With vdW-DF, we obtain for TiMoS$_{4}$ (P$\bar{1}$) a DOS within ~0.4 eV of E$_{F}$ of 0.622 states/eV per atom.
With DFT (PBEsol), we obtain for AlVC2 (P63mc) a bulk modulus B of 166 GPa.